Calculated properties

According to r²SCAN shifted to the HSE06 gap, KCuPuS3 (Cmcm) has a refractive index along the a axis at 589 nm of 3.76, a n (E ∥ b, λ = 589 nm) of 2.39 and a refractive index along the c axis at 589 nm of 3.71.

According to r²SCAN+U shifted to the HSE06 gap, Li4CoSnO6 (C2) has a n(589 nm, E ⊥ ab) of 2.18, a principal refractive index at 589 nm (3° from a) of 2.30 and a n (E ∥ b, λ = 589 nm) of 2.31.

At the r²SCAN+rVV10 shifted to the HSE06 gap level, monoclinic CdCa$_2$Br$_6$ (C2/m, no. 12) shows a principal refractive index at 589 nm (29° from a) of 1.86, a n (λ = 589 nm, E at 41° to c) of 1.90 and a n (E ∥ b, λ = 589 nm) of 1.90.

According to r²SCAN shifted to the HSE06 gap, orthorhombic PtCuNaO$_4$ (Imma, no. 74) has a refractive index along the a axis at 589 nm of 2.94, a n (E ∥ b, λ = 589 nm) of 2.71 and a refractive index along the c axis at 589 nm of 2.82.

At the r²SCAN+rVV10 shifted to the HSE06 gap level, Tl3Pb2UTe6 (C2/m) shows a n (λ = 589 nm, E at 47° to c) of 3.96, a n (E ∥ b, λ = 589 nm) of 4.01 and a principal refractive index at 589 nm (29° from a) of 4.21.

According to r²SCAN+rVV10 shifted to the HSE06 gap, triclinic C$_{26}$H$_{26}$Br$_2$N$_4$O$_2$ (P$\bar{1}$, no. 2) has a principal refractive index at 589 nm (21° from a) of 1.33, a refractive index for 589 nm light polarised at an angle of 38° to the b-axis of 1.90 and a n (λ = 589 nm, E at 42° to c) of 2.11.

According to r²SCAN shifted to the HSE06 gap, monoclinic Pd$_2$ZnNa$_2$O$_6$ (C2/m, no. 12) has a n(589 nm, E ⊥ ab) of 2.20, a n (E ∥ b, λ = 589 nm) of 2.62 and a refractive index along the a axis at 589 nm of 2.64.

According to r²SCAN+rVV10 shifted to the HSE06 gap, triclinic C$_{13}$H$_{11}$ClF$_3$NO$_2$ (P$\bar{1}$, no. 2) has a principal refractive index at 589 nm (20° from a) of 1.62, a n(589 nm, E nearly ⊥ ac) of 1.82 and a n (λ = 589 nm, E at 8° to c) of 1.88.

At the r²SCAN+rVV10 shifted to the HSE06 gap level, In3SbTe6 (P21/m) shows a n (E ∥ b, λ = 589 nm) of 3.76, a principal refractive index at 589 nm (24° from a) of 4.39 and a n (λ = 589 nm, E at 50° to c) of 4.38.

At the r²SCAN+rVV10 shifted to the HSE06 gap level, monoclinic C$_{20}$H$_{14}$BN (P2$_1$, no. 4) shows a principal refractive index at 589 nm (22° from a) of 1.70, a n (E ∥ b, λ = 589 nm) of 2.08 and a n (λ = 589 nm, E at 26° to c) of 2.73.

At the r²SCAN shifted to the HSE06 gap level, monoclinic Zn$_3$K$_2$O$_4$ (C2/c, no. 15) shows a n (E ∥ b, λ = 589 nm) of 1.86, a refractive index along the a axis at 589 nm of 1.86 and a n(589 nm, E ⊥ ab) of 1.87.

According to r²SCAN+rVV10 shifted to the HSE06 gap, K3Na2AuP2 (P63/mmc) has an ordinary refractive index at 589 nm of 2.63 and a refractive index along the c axis at 589 nm of 3.73.